First-principles data

| formula | symmetry | case | functional | result |
|---|---|---|---|---|
| Ti2C | Fd-3m | Y substituting for Ti, 3.12% Y | DFT (r2SCAN) | lattice constant a 8.671 Å; mean distance from the doped site to its 3 nearest neighbours 2.367 Å; change in volume per atom 1.776 % |
| HfZr4Ti2N7 | R3m, No. 160 | substitutional C on the N site (site 2 of 7), dopant: C, 4.76% | DFT (r2SCAN) | lattice constant a 3.180 Å; lattice constant c 54.31 Å; mean distance from the doped site to its 6 nearest neighbours 2.262 Å; change in volume per atom 0.439 % |
| Nb2CSTe | P3m1, No. 156 | substitutional As on the Te site, on 1 of 7 sublattice sites | r2SCAN+D3(BJ) | lattice constant a 3.324 Å; lattice constant c 9.102 Å; mean distance from the doped site to its 3 nearest neighbours 2.678 Å; change in volume per atom -0.426 % |
| HfTiSe3Te | P2_1/m, No. 11 | - | r2SCAN+D3(BJ) | lattice constant a 6.426 Å; lattice constant b 3.696 Å; lattice constant c 12.60 Å |